[r²SCAN+rVV10] H12Si108 model of a-Si:H with 10% H, reaction Si-H + CH3OH → Si-OCH3 + H2 of one molecule with one Si-H bond, at one 1.49 Å bond picked as typical, with the attacked Si bonded to 1 H and 3 Si, and the leaving H to 1 Si, in the product (remark: a learned potential made the glass): r(Si_attacked–O_molecule) = 1.66 Å